Relaxed structures from a DFT study of C on Sb's site at the Ga core of the 30° Shockley partial in GaSb (F-43m)

They can include metastable forms and reference structures, such as a clean host or a free molecule. Learned potentials proposed many of the starting structures, and made any amorphous part.

The defect in the perfect supercell (CGa288Sb287, charge -1), relaxed in r2SCAN:
576
Lattice="22.5373 -21.2484 0 22.5373 21.2484 0 0 0 17.3492" pbc="T T T"
Sb 17.53 -15.055 -0.001
Ga 20.034 -14.165 -0.001
Sb 12.522 -11.51 0
Sb 20.037 -11.508 0
Ga 15.026 -10.622 0
Ga 22.543 -10.624 -0.001
Sb 15.028 -7.965 0.001
Sb 22.553 -7.967 0.001
Ga 10.014 -7.08 0
Ga 17.535 -7.077 0
Sb 10.015 -4.422 0
Sb 17.531 -4.42 0
Ga 5.002 -3.537 -0.001
Ga 12.52 -3.533 0
Ga 20.039 -3.539 0
Sb 5.007 -0.879 -0.001
Sb 12.519 -0.876 0
Sb 20.036 -0.882 -0.001
Ga 15.022 0.017 0
Ga 22.543 -0.001 -0.001
Ga 30.063 -0.02 -0.002
Sb 30.056 2.64 0.001
Sb 22.539 2.656 0
Ga 25.045 3.537 0
Ga 32.557 3.535 0
Ga 40.062 3.536 -0.002
Ga 17.527 3.553 -0.001
Sb 25.041 6.194 0
Sb 32.555 6.193 0
Ga 20.027 7.087 0
Ga 27.547 7.075 0
Ga 35.059 7.08 0
Sb 27.544 9.734 0
Ga 14.994 10.646 0.008
Ga 22.527 10.623 -0.001
Ga 30.048 10.623 0
Sb 30.046 13.28 0
Ga 25.026 14.164 0
Sb 25.035 16.822 -0.001
Sb 33.791 -7.958 2.025
Sb 26.364 -7.967 2.141
Ga 28.899 -7.095 2.108
Ga 31.347 -3.633 2.107
Sb 31.325 -0.953 2.141
Sb 13.747 6.258 2.134
Sb 18.717 13.283 2.135
Ga 21.284 -17.706 2.167
Sb 21.29 -15.049 2.167
Sb 28.802 -15.042 2.166
Ga 16.277 -14.168 2.168
Ga 23.796 -14.161 2.166
Sb 16.279 -11.51 2.169
Sb 23.801 -11.504 2.166
Sb 31.316 -11.49 2.15
Ga 11.268 -10.624 2.169
Ga 18.784 -10.621 2.169
Ga 26.31 -10.62 2.162
Sb 11.268 -7.966 2.17
Sb 18.79 -7.964 2.17
Ga 13.775 -7.079 2.171
Ga 21.299 -7.082 2.169
Ga 36.295 -7.113 2.152
Sb 6.256 -4.423 2.168
Sb 13.773 -4.421 2.169
Sb 21.293 -4.426 2.168
Sb 28.82 -4.442 2.154
Sb 36.297 -4.448 2.151
Ga 38.792 -3.553 2.165
Ga 8.761 -3.533 2.168
Ga 16.278 -3.532 2.17
Ga 23.802 -3.545 2.165
Sb 1.244 -0.887 2.166
Sb 8.762 -0.875 2.167
Sb 16.276 -0.874 2.168
Sb 23.795 -0.888 2.168
Sb 38.808 -0.895 2.166
Ga 3.749 0.003 2.167
Ga 11.267 0.017 2.166
Ga 18.783 0.006 2.168
Ga 26.303 -0.009 2.166
Ga 33.809 -0.018 2.163
Ga 41.31 -0.005 2.167
Sb 26.298 2.649 2.168
Sb 33.807 2.642 2.167
Sb 3.755 2.659 2.167
Sb 11.265 2.675 2.164
Sb 18.779 2.662 2.167
Sb 41.318 2.653 2.167
Ga 21.286 3.542 2.169
Ga 28.805 3.529 2.169
Ga 36.31 3.531 2.166
Ga 6.259 3.552 2.167
Ga 13.759 3.592 2.152
Sb 21.282 6.199 2.168
Sb 28.8 6.188 2.17
Sb 36.311 6.191 2.168
Ga 8.766 7.108 2.165
Ga 16.265 7.097 2.163
Ga 23.787 7.081 2.169
Ga 31.303 7.079 2.169
Sb 16.264 9.748 2.162
Sb 23.784 9.738 2.168
Sb 31.301 9.737 2.169
Ga 11.292 10.649 2.151
Ga 18.764 10.63 2.164
Ga 26.289 10.62 2.169
Sb 26.285 13.278 2.168
Ga 21.235 14.161 2.152
Ga 28.79 14.167 2.168
Sb 21.268 16.818 2.164
Ga 23.775 17.703 2.166
Sb 22.536 -18.592 4.337
Ga 25.04 -17.704 4.336
Sb 17.533 -15.051 4.337
Sb 25.044 -15.048 4.337
Ga 20.037 -14.163 4.336
Ga 27.549 -14.161 4.335
Sb 12.522 -11.512 4.337
Sb 20.041 -11.506 4.337
Sb 27.557 -11.507 4.334
Ga 15.027 -10.623 4.338
Ga 22.549 -10.622 4.335
Ga 30.065 -10.627 4.324
Sb 15.031 -7.965 4.339
Sb 22.573 -7.966 4.328
Sb 30.071 -7.973 4.325
Ga 10.011 -7.079 4.338
Ga 17.539 -7.077 4.341
Ga 25.092 -7.089 4.316
Ga 32.576 -7.098 4.268
Sb 10.014 -4.421 4.337
Sb 17.532 -4.418 4.34
Sb 25.06 -4.433 4.331
Sb 32.565 -4.445 4.325
Sb 40.055 -4.431 4.333
Ga 27.569 -3.557 4.328
Ga 35.067 -3.556 4.325
Ga 4.999 -3.54 4.336
Ga 12.519 -3.532 4.337
Ga 20.041 -3.539 4.338
Sb 5.002 -0.883 4.336
Sb 12.518 -0.874 4.336
Sb 20.037 -0.883 4.338
Sb 27.559 -0.9 4.332
Sb 35.06 -0.898 4.334
Sb 42.565 -0.888 4.336
Ga 7.507 0.007 4.336
Ga 15.019 0.025 4.331
Ga 22.545 -0.002 4.339
Ga 30.074 -0.045 4.317
Ga 37.56 -0.006 4.335
Ga 45.068 -0.001 4.336
Sb 30.062 2.622 4.328
Sb 7.51 2.663 4.337
Sb 15.012 2.686 4.324
Sb 22.539 2.655 4.339
Sb 37.563 2.651 4.337
Ga 25.046 3.536 4.338
Ga 32.558 3.53 4.335
Ga 40.066 3.54 4.336
Ga 10.013 3.555 4.336
Ga 17.524 3.551 4.335
Sb 10.014 6.21 4.333
Sb 17.519 6.205 4.332
Sb 25.041 6.193 4.339
Sb 32.555 6.189 4.337
Ga 12.517 7.102 4.333
Ga 20.024 7.088 4.334
Ga 27.548 7.072 4.341
Ga 35.059 7.078 4.337
Sb 20.023 9.744 4.332
Sb 27.543 9.732 4.339
Sb 12.515 9.753 4.332
Ga 15.02 10.627 4.337
Ga 22.527 10.625 4.335
Ga 30.046 10.623 4.338
Sb 15.01 13.28 4.332
Sb 22.506 13.281 4.325
Sb 30.042 13.281 4.339
Ga 17.51 14.161 4.333
Ga 25.017 14.163 4.331
Sb 25.031 16.82 4.335
Ga 20.02 17.703 4.336
Ga 21.284 -17.706 6.506
Sb 21.288 -15.049 6.506
Sb 28.799 -15.045 6.506
Ga 16.28 -14.166 6.506
Ga 23.793 -14.162 6.506
Sb 16.282 -11.508 6.506
Sb 23.799 -11.507 6.506
Sb 31.305 -11.504 6.505
Ga 11.267 -10.625 6.506
Ga 18.788 -10.62 6.506
Ga 26.308 -10.625 6.505
Ga 33.809 -10.614 6.505
Sb 11.267 -7.966 6.506
Sb 18.805 -7.963 6.506
Sb 26.318 -7.97 6.505
Sb 33.798 -7.963 6.505
Ga 13.773 -7.078 6.506
Ga 21.322 -7.084 6.506
Ga 28.826 -7.09 6.505
Ga 36.302 -7.091 6.506
Sb 6.252 -4.425 6.506
Sb 13.772 -4.419 6.506
Sb 21.299 -4.427 6.506
Sb 28.811 -4.436 6.505
Sb 36.306 -4.433 6.505
Ga 23.809 -3.55 6.505
Ga 31.319 -3.566 6.506
Ga 8.758 -3.536 6.506
Ga 16.276 -3.524 6.506
Ga 38.808 -3.549 6.506
Sb 1.247 -0.886 6.506
Sb 8.759 -0.879 6.506
Sb 16.27 -0.863 6.505
Sb 23.802 -0.892 6.505
Sb 31.313 -0.908 6.506
Sb 38.811 -0.891 6.506
Ga 3.75 0.003 6.506
Ga 11.264 0.011 6.506
Ga 18.781 0.007 6.505
Ga 26.311 -0.013 6.506
Ga 33.814 -0.014 6.506
Ga 41.313 -0.003 6.506
Sb 26.301 2.644 6.506
Sb 33.809 2.645 6.506
Sb 3.754 2.659 6.506
Sb 11.264 2.667 6.506
Sb 18.776 2.663 6.505
Sb 41.318 2.654 6.506
Ga 6.258 3.548 6.506
Ga 21.282 3.545 6.505
Ga 28.814 3.508 6.506
Ga 36.311 3.536 6.506
Ga 13.768 3.558 6.506
Sb 13.765 6.211 6.506
Sb 21.277 6.202 6.505
Sb 28.804 6.174 6.506
Sb 36.313 6.194 6.506
Ga 8.767 7.092 6.505
Ga 16.272 7.089 6.506
Ga 23.784 7.083 6.505
Ga 31.303 7.076 6.506
Sb 16.271 9.742 6.506
Sb 23.781 9.74 6.506
Sb 31.3 9.735 6.506
Ga 18.773 10.625 6.506
Ga 26.286 10.623 6.505
Sb 18.766 13.281 6.506
Sb 26.271 13.28 6.506
Ga 21.269 14.163 6.506
Ga 28.78 14.167 6.506
Sb 21.275 16.82 6.506
Ga 23.778 17.706 6.506
Sb 22.536 -18.592 8.675
Ga 25.04 -17.704 8.675
Sb 17.533 -15.051 8.675
Sb 25.044 -15.048 8.675
Ga 20.037 -14.163 8.676
Ga 27.549 -14.161 8.676
Sb 12.522 -11.512 8.674
Sb 20.041 -11.506 8.675
Sb 27.557 -11.506 8.677
Ga 15.026 -10.623 8.674
Ga 22.549 -10.622 8.676
Ga 30.066 -10.627 8.685
Sb 15.031 -7.965 8.672
Sb 22.573 -7.966 8.683
Sb 30.071 -7.972 8.685
Ga 10.011 -7.079 8.674
Ga 17.539 -7.077 8.67
Ga 25.092 -7.089 8.695
Ga 32.578 -7.1 8.744
Sb 10.014 -4.421 8.675
Sb 17.532 -4.418 8.672
Sb 25.06 -4.432 8.68
Sb 32.565 -4.446 8.686
Sb 40.055 -4.431 8.678
Ga 27.569 -3.557 8.683
Ga 35.066 -3.556 8.685
Ga 4.999 -3.54 8.676
Ga 12.519 -3.532 8.675
Ga 20.041 -3.539 8.673
Sb 5.002 -0.883 8.675
Sb 12.518 -0.874 8.676
Sb 20.036 -0.883 8.673
Sb 27.559 -0.9 8.68
Sb 35.06 -0.898 8.677
Sb 42.565 -0.888 8.675
Ga 7.507 0.007 8.675
Ga 15.019 0.025 8.68
Ga 22.544 -0.002 8.672
Ga 30.074 -0.046 8.695
Ga 37.561 -0.007 8.676
Ga 45.068 -0.001 8.675
Sb 30.062 2.622 8.683
Sb 7.51 2.663 8.675
Sb 15.013 2.685 8.686
Sb 22.539 2.655 8.672
Sb 37.563 2.651 8.675
Ga 25.046 3.536 8.673
Ga 32.558 3.53 8.676
Ga 40.066 3.539 8.675
Ga 10.013 3.555 8.676
Ga 17.524 3.551 8.676
Sb 10.014 6.21 8.678
Sb 17.52 6.205 8.679
Sb 25.041 6.193 8.672
Sb 32.555 6.189 8.674
Ga 12.517 7.103 8.678
Ga 20.024 7.088 8.677
Ga 27.548 7.073 8.671
Ga 35.059 7.078 8.675
Sb 20.023 9.744 8.679
Sb 27.543 9.732 8.672
Sb 12.514 9.754 8.68
Ga 15.02 10.627 8.675
Ga 22.527 10.625 8.676
Ga 30.046 10.623 8.674
Sb 15.008 13.281 8.681
Sb 22.506 13.281 8.687
Sb 30.042 13.281 8.673
Ga 17.509 14.161 8.678
Ga 25.017 14.163 8.681
Sb 25.031 16.82 8.676
Ga 20.02 17.703 8.676
Ga 21.284 -17.706 10.844
Sb 21.291 -15.049 10.845
Sb 28.802 -15.042 10.845
Ga 16.277 -14.168 10.844
Ga 23.797 -14.161 10.846
Sb 16.279 -11.51 10.843
Sb 23.801 -11.504 10.845
Ga 11.268 -10.624 10.842
Ga 18.784 -10.622 10.842
Ga 26.31 -10.62 10.849
Sb 11.268 -7.966 10.841
Sb 18.789 -7.964 10.841
Ga 13.775 -7.079 10.841
Ga 21.298 -7.082 10.842
Sb 6.256 -4.423 10.844
Sb 13.773 -4.421 10.842
Sb 21.293 -4.426 10.843
Ga 38.792 -3.554 10.846
Ga 8.761 -3.533 10.844
Ga 16.278 -3.532 10.842
Ga 23.801 -3.545 10.845
Sb 1.244 -0.887 10.845
Sb 8.762 -0.875 10.845
Sb 16.276 -0.874 10.843
Sb 23.795 -0.888 10.843
Sb 38.808 -0.895 10.845
Ga 3.749 0.003 10.844
Ga 11.267 0.017 10.845
Ga 18.783 0.005 10.842
Ga 26.303 -0.009 10.845
Ga 33.809 -0.018 10.849
Ga 41.31 -0.005 10.844
Sb 26.298 2.649 10.843
Sb 33.807 2.642 10.845
Sb 3.755 2.659 10.845
Sb 11.265 2.675 10.847
Sb 18.779 2.661 10.843
Sb 41.318 2.653 10.845
Ga 21.286 3.542 10.842
Ga 28.804 3.529 10.842
Ga 36.309 3.531 10.845
Ga 6.259 3.552 10.844
Sb 21.282 6.199 10.842
Sb 28.8 6.188 10.841
Sb 36.311 6.19 10.844
Ga 8.766 7.108 10.846
Ga 16.265 7.097 10.847
Ga 23.788 7.081 10.842
Ga 31.303 7.079 10.842
Sb 23.784 9.738 10.844
Sb 31.301 9.737 10.842
Ga 18.764 10.63 10.847
Ga 26.29 10.62 10.842
Sb 26.284 13.278 10.843
Ga 28.79 14.167 10.843
Sb 21.268 16.817 10.848
Ga 23.774 17.703 10.845
Sb 31.314 -11.49 10.86
Ga 33.827 -10.6 10.861
Sb 26.364 -7.966 10.87
Ga 28.899 -7.096 10.903
Ga 36.293 -7.112 10.862
Sb 28.82 -4.443 10.857
Sb 36.296 -4.447 10.861
Ga 31.349 -3.635 10.904
Sb 31.325 -0.954 10.87
Ga 13.759 3.592 10.859
Sb 13.747 6.258 10.876
Sb 16.264 9.748 10.85
Sb 18.715 13.283 10.877
Ga 21.233 14.161 10.86
Sb 33.79 -7.958 10.988
Sb 22.535 -18.594 13.013
Ga 25.04 -17.702 13.014
Sb 17.53 -15.055 13.012
Sb 25.049 -15.047 13.014
Ga 20.033 -14.165 13.012
Ga 27.554 -14.153 13.016
Sb 12.522 -11.51 13.011
Sb 20.037 -11.508 13.011
Sb 27.56 -11.502 13.015
Ga 15.026 -10.622 13.011
Ga 22.543 -10.624 13.012
Ga 30.061 -10.604 13.039
Sb 15.028 -7.965 13.011
Sb 22.553 -7.967 13.01
Ga 10.014 -7.08 13.011
Ga 17.535 -7.078 13.011
Ga 25.063 -7.087 13.012
Sb 10.015 -4.422 13.012
Sb 17.531 -4.42 13.011
Sb 25.055 -4.43 13.013
Sb 40.039 -4.44 13.017
Ga 27.565 -3.555 13.023
Ga 35.042 -3.561 13.039
Ga 5.002 -3.537 13.012
Ga 12.52 -3.533 13.011
Ga 20.039 -3.539 13.011
Sb 5.007 -0.879 13.013
Sb 12.519 -0.876 13.012
Sb 20.036 -0.882 13.011
Sb 27.554 -0.896 13.013
Sb 35.056 -0.904 13.015
Sb 42.558 -0.894 13.014
Ga 7.51 0.014 13.014
Ga 15.022 0.017 13.011
Ga 22.542 -0.001 13.012
Ga 30.062 -0.02 13.012
Ga 37.554 -0.016 13.016
Ga 45.063 -0.003 13.014
Sb 30.056 2.64 13.01
Sb 37.561 2.644 13.014
Sb 7.515 2.672 13.014
Sb 15.019 2.676 13.013
Sb 22.538 2.656 13.011
Ga 25.045 3.538 13.011
Ga 32.557 3.535 13.012
Ga 40.062 3.535 13.013
Ga 10.017 3.569 13.016
Ga 17.527 3.553 13.012
Sb 10.018 6.228 13.016
Sb 17.522 6.207 13.013
Sb 25.041 6.194 13.011
Sb 32.555 6.193 13.011
Ga 20.028 7.087 13.01
Ga 27.547 7.075 13.011
Ga 35.059 7.08 13.011
Sb 20.022 9.742 13.014
Sb 27.544 9.734 13.012
Ga 14.994 10.646 13.004
Ga 22.527 10.623 13.012
Ga 30.048 10.623 13.011
Sb 22.519 13.28 13.013
Sb 30.046 13.28 13.011
Ga 25.027 14.164 13.012
Sb 25.035 16.822 13.012
Ga 20.009 17.697 13.016
Sb 30.201 -7.962 13.082
Sb 32.598 -4.574 13.083
Ga 12.493 7.189 13.055
Sb 12.467 9.868 13.101
Sb 14.884 13.288 13.102
Ga 17.419 14.156 13.056
Ga 32.832 -7.281 13.488
Ga 21.271 -17.72 15.18
Sb 21.281 -15.059 15.18
Sb 28.841 -14.995 15.18
Ga 16.278 -14.166 15.18
Ga 23.787 -14.168 15.18
Sb 16.279 -11.508 15.18
Sb 23.793 -11.511 15.18
Sb 31.408 -11.382 15.18
Ga 11.268 -10.624 15.18
Ga 18.784 -10.621 15.18
Ga 26.299 -10.625 15.18
Ga 33.807 -10.038 15.18
Sb 11.268 -7.967 15.18
Sb 18.79 -7.964 15.18
Sb 26.312 -7.97 15.18
C 33.807 -7.971 15.183
Ga 35.757 -7.281 15.181
Ga 13.774 -7.078 15.18
Ga 21.299 -7.082 15.18
Ga 28.828 -7.113 15.18
Sb 36.225 -4.571 15.181
Sb 6.257 -4.425 15.18
Sb 13.773 -4.421 15.18
Sb 21.292 -4.425 15.18
Sb 28.825 -4.447 15.18
Ga 31.338 -3.562 15.18
Ga 38.732 -3.627 15.18
Ga 8.761 -3.535 15.18
Ga 16.277 -3.531 15.18
Ga 23.799 -3.545 15.18
Sb 1.253 -0.879 15.18
Sb 8.763 -0.878 15.18
Sb 16.275 -0.873 15.18
Sb 23.795 -0.888 15.18
Sb 31.309 -0.905 15.18
Sb 38.776 -0.947 15.18
Ga 3.759 0.018 15.18
Ga 11.267 0.013 15.18
Ga 18.782 0.006 15.18
Ga 26.302 -0.006 15.18
Ga 33.808 -0.009 15.18
Ga 41.282 -0.036 15.18
Sb 33.807 2.649 15.18
Sb 41.303 2.63 15.18
Sb 3.772 2.679 15.18
Sb 11.267 2.67 15.18
Sb 18.779 2.662 15.18
Sb 26.297 2.65 15.18
Ga 21.285 3.544 15.18
Ga 28.805 3.528 15.18
Ga 36.31 3.537 15.18
Ga 6.279 3.588 15.18
Ga 13.766 3.57 15.18
Sb 13.764 6.229 15.18
Sb 21.281 6.2 15.18
Sb 28.8 6.187 15.18
Sb 36.312 6.195 15.18
Ga 16.27 7.108 15.179
Ga 23.787 7.081 15.18
Ga 31.303 7.079 15.18
Ga 8.817 7.187 15.18
Sb 23.784 9.738 15.18
Sb 31.301 9.736 15.18
Sb 16.251 9.758 15.18
Ga 18.758 10.623 15.18
Ga 26.289 10.621 15.18
Sb 18.75 13.279 15.18
Sb 26.284 13.278 15.18
Ga 21.259 14.164 15.18
Ga 28.79 14.166 15.18
Sb 21.275 16.821 15.18
Ga 23.781 17.71 15.18
Ga 32.831 -7.28 16.875
Sb 22.535 -18.594 17.347
Ga 25.04 -17.702 17.347
Sb 25.049 -15.047 17.346
Ga 27.554 -14.154 17.345
Sb 27.56 -11.502 17.345
Ga 30.061 -10.604 17.322
Sb 30.2 -7.962 17.279
Ga 25.063 -7.087 17.347
Sb 32.598 -4.572 17.278
Sb 25.055 -4.43 17.347
Sb 40.039 -4.439 17.344
Ga 27.565 -3.555 17.336
Ga 35.043 -3.56 17.322
Sb 27.554 -0.896 17.347
Sb 35.056 -0.903 17.346
Sb 42.558 -0.894 17.347
Ga 7.51 0.014 17.347
Ga 37.554 -0.015 17.345
Ga 45.063 -0.003 17.346
Sb 37.561 2.644 17.347
Sb 7.515 2.672 17.347
Sb 15.019 2.676 17.347
Ga 10.017 3.569 17.345
Sb 10.018 6.228 17.344
Sb 17.522 6.208 17.346
Ga 12.493 7.189 17.305
Sb 20.022 9.742 17.346
Sb 12.467 9.867 17.26
Sb 14.886 13.288 17.26
Sb 22.519 13.28 17.347
Ga 17.421 14.156 17.306
Ga 20.009 17.697 17.345
